Computed values

[r²SCAN] WTi2IrO8 (space group Cmm2), -0.75% uniaxial strain along [001]: maximum distance from Ti to its first-shell neighbors = 2.055 angstrom, average transverse strain = 0.247 %
[r²SCAN] monoclinic HfTi₂Zn₂Al₂ (space group C2/m, monoclinic), biaxially strained by +0.75% in the (001) plane: maximum distance from Ti to its first-shell neighbors = 2.951 angstrom, out-of-plane strain normal to (001) = -0.521 %
[rev-vdW-DF2] monoclinic TiMn₂S₆ (space group C2/m, monoclinic), pressure: 2 GPa: maximum distance from Ti to its first-shell neighbors = 2.401 angstrom, volume change = -5.019 %
[r²SCAN] monoclinic Ti₃Te₄ (space group C2/m, monoclinic), pressure: 1.5 GPa: maximum distance from Ti to its first-shell neighbors = 3.433 angstrom, volume change = -2.317 %
[r2SCAN+D3(BJ)] triclinic TiSOCl₆ (space group P-1, triclinic), pressure: 2 GPa: maximum distance from Ti to its first-shell neighbors = 2.452 angstrom, volume change = -10.76 %
[r2SCAN+D3(BJ)] monoclinic Zr₂SnTiTe₈ (space group C2/m, monoclinic), biaxially strained by -1.5% in the (001) plane: maximum distance from Ti to its first-shell neighbors = 2.828 angstrom, out-of-plane strain normal to (001) = 1.889 %
[r²SCAN] monoclinic HfTiCSi (space group Pm, monoclinic), biaxially strained by +2% in the (100) plane: maximum distance from Ti to its first-shell neighbors = 2.395 angstrom, out-of-plane strain normal to (100) = -1.018 %
[r²SCAN] monoclinic YScTi₄Co₂ (space group Pm, monoclinic), pressure: 5 GPa: maximum distance from Ti to its first-shell neighbors = 2.399 angstrom, volume change = -4.827 %
[HSE] ramsdellite titanium(IV) oxide, [001] axis strained uniaxially by -1.2%: maximum distance from Ti to its first-shell neighbors = 2.061 angstrom, average transverse strain = 0.334 %
[r²SCAN] orthorhombic TiNbMoCu (space group Pmmm, orthorhombic), biaxially strained by +0.5% in the (001) plane: maximum distance from Ti to its first-shell neighbors = 3.250 angstrom, out-of-plane strain normal to (001) = -0.473 %
[GGA-PBEsol] TiMnPdCd (space group Pmmm) (remark: doubtful): maximum distance from Ti to its first-shell neighbors = 2.923 angstrom
[r²SCAN] orthorhombic Ti₄GeN₂ (space group Cmcm, orthorhombic): maximum distance from Ti to its first-shell neighbors = 2.200 angstrom
[rev-vdW-DF2] monoclinic VTiNbS₆ (space group Cm, monoclinic), [010] axis strained uniaxially by -1.5%: maximum distance from Ti to its first-shell neighbors = 2.485 angstrom, average transverse strain = 0.361 %
[GGA-PBEsol] Cr2TiTe2Se2 (space group Cm), -1.5% uniaxial strain along [100]: maximum distance from Ti to its first-shell neighbors = 2.778 angstrom, average transverse strain = 0.333 %
[r²SCAN] orthorhombic Ti₂W₅ (space group Fmmm, orthorhombic): maximum distance from Ti to its first-shell neighbors = 2.766 angstrom
[r²SCAN] Cu3AgTiTe4 (space group I222): maximum distance from Ti to its first-shell neighbors = 3.118 angstrom
[r²SCAN] orthorhombic TiNb₆In (space group Amm2, orthorhombic), pressure: 1.5 GPa: maximum distance from Ti to its first-shell neighbors = 3.447 angstrom, volume change = -0.953 %
[r²SCAN] monoclinic Ti₂W₃Ni (space group C2, monoclinic), pressure: 4 GPa: maximum distance from Ti to its first-shell neighbors = 3.014 angstrom, volume change = -1.805 %
[HSE06+D3] monoclinic ZrTiS₄ (space group P2/m, monoclinic), biaxially strained by +1.5% in the (100) plane: maximum distance from Ti to its first-shell neighbors = 2.449 angstrom, out-of-plane strain normal to (100) = -0.479 %
[r2SCAN+rVV10] TiMnTe4 (space group C2/m), at 4 GPa: maximum distance from Ti to its first-shell neighbors = 2.725 angstrom, volume change = -8.964 %
[GGA-PBEsol] orthorhombic TiTa₂NiSi₄ (space group Pmm2, orthorhombic), pressure: 1.5 GPa: maximum distance from Ti to its first-shell neighbors = 2.875 angstrom, volume change = -0.926 %
[r²SCAN] monoclinic TiZrO₄ (space group C2/m, monoclinic), [001] axis strained uniaxially by +3%: maximum distance from Ti to its first-shell neighbors = 2.214 angstrom, average transverse strain = -0.990 %
[r²SCAN] monoclinic Hf₂TiPd₄P₄ (space group Pm, monoclinic), [001] axis strained uniaxially by -0.75%: maximum distance from Ti to its first-shell neighbors = 3.037 angstrom, average transverse strain = 0.255 %
[r²SCAN] orthorhombic Ti₂BN (space group Cmcm, orthorhombic), [010] axis strained uniaxially by +3%: maximum distance from Ti to its first-shell neighbors = 2.162 angstrom, average transverse strain = -0.740 %
[HSE06+D3] monoclinic Hf₂TiS₄Se₂ (space group Cm, monoclinic), biaxially strained by +1% in the (001) plane: maximum distance from Ti to its first-shell neighbors = 2.538 angstrom, out-of-plane strain normal to (001) = -0.391 %
[r²SCAN] orthorhombic TiNbMo₁₄ (space group Cmmm, orthorhombic): maximum distance from Ti to its first-shell neighbors = 2.767 angstrom
[r²SCAN] TiWO5 (space group Amm2), -2% biaxial strain in the (010) plane: maximum distance from Ti to its first-shell neighbors = 1.998 angstrom, out-of-plane strain normal to (010) = 1.089 %
[r²SCAN] orthorhombic TaTi₃Co₁₂ (space group Immm, orthorhombic), pressure: 1.5 GPa (remark: doubtful): maximum distance from Ti to its first-shell neighbors = 2.596 angstrom, volume change = -0.774 %
[r²SCAN] monoclinic Hf₂Ti₄NiSb (space group Pm, monoclinic), biaxially strained by -1.6% in the (100) plane: maximum distance from Ti to its first-shell neighbors = 3.208 angstrom, out-of-plane strain normal to (100) = 1.081 %
[GGA-PBEsol] monoclinic Ti₄Ni₄GeSi₃ (space group Pm, monoclinic), [100] axis strained uniaxially by +0.5%: maximum distance from Ti to its first-shell neighbors = 3.253 angstrom, average transverse strain = -0.135 %
[GGA-PBEsol] orthorhombic Ti₅VAg₈ (space group Cmmm, orthorhombic), biaxially strained by +1.2% in the (001) plane (remark: not the ground state): maximum distance from Ti to its first-shell neighbors = 3.283 angstrom, out-of-plane strain normal to (001) = -0.734 %
[r²SCAN] FeB-type TiSi (space group Pnma): maximum distance from Ti to its first-shell neighbors = 2.753 angstrom